Computed values

Compound  Symmetry  Case  Method  Result
ordered Mg0.5Cd0.25Zn0.25S  I-42m  (001) in-plane biaxial strain of -1.2%  DFT (LDA)  energy relative to the unstrained structure 0.943 meV atom⁻¹; mean in-plane stress (negative in compression) -0.782 GPa
ordered Ta0.25Nb0.75O2  P2/m  -  DFT-PBEsol  density of states within about 0.4 eV of the Fermi energy 0.441 states/eV per atom